DFT results

Q: What does HSE06 give for VFeSbO6 (#102)?
A: The max. atomic moment is 4.05 μ_B, the μ0M is 0.00 T and the E(lowest non-FM order) − E(FM) is -23 meV per magnetic atom.

Task: estimate the r2SCAN+U+rVV10 result for MnSeO4 (#62).
Answer: max. atomic moment 4.18 μ_B, μ0M 0.00 T and E(lowest non-FM order) − E(FM) -12 meV per magnetic atom
Measurements on it find an ordered moment of 5 μB (CuSO4 type, for Mn, neutron diffraction).

Q: What does r²SCAN give for Sn3PtLa3 (#12) (remark: the magnetic order is undecided)?
A: The max. atomic moment is 0.18 μ_B, the μ0M is 0.05 T and the magnitude of the spin polarisation P at the Fermi energy is 45 %.

Task: estimate the r²SCAN result for TaMo2O6 (P42/mnm).
Answer: max. atomic moment 1.00 μ_B, μ0M 0.00 T, magnitude of the spin polarisation P at the Fermi energy 0.00 % and E(lowest non-FM order) − E(FM) -71 meV per magnetic atom

Q: What does HSE06 give for WCr7Cs24O28 (#1) (remark: the magnetic order is undecided)?
A: The max. atomic moment is 2.10 μ_B, the μ0M is 0.02 T and the E(lowest non-FM order) − E(FM) is -18.1 meV per magnetic atom.

Task: estimate the r²SCAN result for MnZn8 (I4/mmm).
Answer: max. atomic moment 3.69 μ_B, μ0M 0.00 T, magnitude of the spin polarisation P at the Fermi energy 0.00 % and E(lowest non-FM order) − E(FM) -11 meV per magnetic atom

Task: estimate the r2SCAN+U result for V12HgSr3O32 (#12) (remark: the magnetic order is undecided).
Answer: max. atomic moment 0.77 μ_B, μ0M 0.04 T and E(lowest non-FM order) − E(FM) 0.0 meV per magnetic atom

Task: estimate the r²SCAN result for Cu8Sn3VSe4S8 (Cm) (remark: the magnetic order is undecided).
Answer: max. atomic moment 1.38 μ_B, μ0M 0.02 T, magnitude of the spin polarisation P at the Fermi energy 48 % and E(lowest non-FM order) − E(FM) -7 meV per magnetic atom

Task: estimate the r2SCAN+U result for CrV2O5 (Cc).
Answer: max. atomic moment 2.43 μ_B, μ0M 0.86 T and E(lowest non-FM order) − E(FM) 5 meV per magnetic atom

Q: What does r²SCAN give for TaTiC (#156)?
A: The max. atomic moment is 0.14 μ_B, the μ0M is 0.15 T and the magnitude of the spin polarisation P at the Fermi energy is 35 %.

Q: What does r²SCAN give for ReNb7Ba8O28 (#8) (remark: the magnetic order is undecided)?
A: The max. atomic moment is 0.74 μ_B, the μ0M is 0.03 T and the E(lowest non-FM order) − E(FM) is 0.0 meV per magnetic atom.

Task: estimate the r²SCAN result for AlGa2Fe6 (#12).
Answer: max. atomic moment 2.73 μ_B, μ0M 1.58 T, magnitude of the spin polarisation P at the Fermi energy 10 % and E(lowest non-FM order) − E(FM) 63 meV per magnetic atom

Q: What does r²SCAN give for Zn8TaZr3 (#160)?
A: The max. atomic moment is 0.73 μ_B, the μ0M is 0.00 T, the magnitude of the spin polarisation P at the Fermi energy is 0.00 % and the E(lowest non-FM order) − E(FM) is -12 meV per magnetic atom.

Task: estimate the r2SCAN0 result for Sn8RhGe7F48 (#69) (remark: the magnetic order is undecided).
Answer: max. atomic moment 0.64 μ_B and μ0M 0.01 T

Q: What does r²SCAN give for Ni15CrSb4 (#123) (remark: the magnetic order is undecided)?
A: The max. atomic moment is 2.66 μ_B, the μ0M is 0.19 T, the magnitude of the spin polarisation P at the Fermi energy is 30 % and the E(lowest non-FM order) − E(FM) is 0.0 meV per magnetic atom.

Q: What does HSE06 give for NiTeO4 (#14)?
A: The max. atomic moment is 1.72 μ_B, the μ0M is 0.00 T and the E(lowest non-FM order) − E(FM) is -13 meV per magnetic atom.

Q: What does r²SCAN give for ScGdGe2O7 (#5) (remark: the magnetic order is undecided)?
A: The max. atomic moment is 6.85 μ_B, the μ0M is 0.56 T and the E(lowest non-FM order) − E(FM) is 0.0 meV per magnetic atom.

Q: What does r2SCAN+U give for perovskite MoCaO3?
A: The max. atomic moment is 1.02 μ_B, the μ0M is 0.00 T and the E(lowest non-FM order) − E(FM) is -62 meV per magnetic atom.

Task: estimate the r2SCAN+U result for Ti7YSi8O28 (#1).
Answer: max. atomic moment 0.72 μ_B, μ0M 0.07 T and E(lowest non-FM order) − E(FM) -2 meV per magnetic atom

Q: What does r²SCAN give for Ca6MnO8H (#107) (remark: the magnetic order is undecided)?
A: The max. atomic moment is 3.23 μ_B, the μ0M is 0.22 T and the E(lowest non-FM order) − E(FM) is 0.3 meV per magnetic atom.

Q: What does r²SCAN give for Ag18PdN6Se5O18 (P1)?
A: The max. atomic moment is 0.26 μ_B and the μ0M is 0.03 T.

Q: What does r²SCAN give for Mn3Co (Immm) (remark: the magnetic order is undecided)?
A: The max. atomic moment is 3.49 μ_B, the μ0M is 0.00 T, the magnitude of the spin polarisation P at the Fermi energy is 0.00 % and the E(lowest non-FM order) − E(FM) is -215 meV per magnetic atom.

Task: estimate the r²SCAN result for Ti2AlO5 (#63) (remark: the magnetic order is undecided).
Answer: max. atomic moment 0.33 μ_B, μ0M 0.13 T and E(lowest non-FM order) − E(FM) 5 meV per magnetic atom

Task: estimate the r²SCAN result for rutile RuO2.
Answer: max. atomic moment 0.75 μ_B, μ0M 0.00 T, magnitude of the spin polarisation P at the Fermi energy 0.00 % and E(lowest non-FM order) − E(FM) -30 meV per magnetic atom

Q: What does r2SCAN+rVV10 give for MoLi2Br6 (#148)?
A: The max. atomic moment is 1.55 μ_B, the μ0M is 0.10 T and the E(lowest non-FM order) − E(FM) is 10 meV per magnetic atom.

Q: What does r²SCAN give for Bi3RhMn (#65)?
A: The max. atomic moment is 4.24 μ_B, the μ0M is 0.00 T, the magnitude of the spin polarisation P at the Fermi energy is 0.00 % and the E(lowest non-FM order) − E(FM) is -25 meV per magnetic atom.

Task: estimate the r²SCAN result for Pt5Fe11 (#123).
Answer: max. atomic moment 3.17 μ_B, μ0M 1.93 T, magnitude of the spin polarisation P at the Fermi energy 65 % and E(lowest non-FM order) − E(FM) 53 meV per magnetic atom

Task: estimate the r2SCAN+U result for Cr2O3 (R-3c).
Answer: max. atomic moment 2.40 μ_B, μ0M 0.00 T and E(lowest non-FM order) − E(FM) -46 meV per magnetic atom
Experimentally, it has an ordered moment of 2.76 μB (corundum, for Cr).

Q: What does r²SCAN give for CoSr2N2 (#139)?
A: The max. atomic moment is 2.06 μ_B, the μ0M is 0.00 T and the E(lowest non-FM order) − E(FM) is -11 meV per magnetic atom.

Q: What does r2SCAN+U give for Mn3K2F8 (#12) (remark: the magnetic order is undecided)?
A: The max. atomic moment is 4.25 μ_B, the μ0M is 0.81 T and the E(lowest non-FM order) − E(FM) is 0.0 meV per magnetic atom.

Q: What does r2SCAN+rVV10 give for Pd(AsF6)2 (P-1)?
A: The max. atomic moment is 1.47 μ_B, the μ0M is 0.00 T and the E(lowest non-FM order) − E(FM) is -1 meV per magnetic atom.

Task: estimate the r²SCAN result for MnHg7Cu16Ge8S32 (#8) (remark: the magnetic order is undecided).
Answer: max. atomic moment 4.20 μ_B, μ0M 0.05 T and E(lowest non-FM order) − E(FM) 0.0 meV per magnetic atom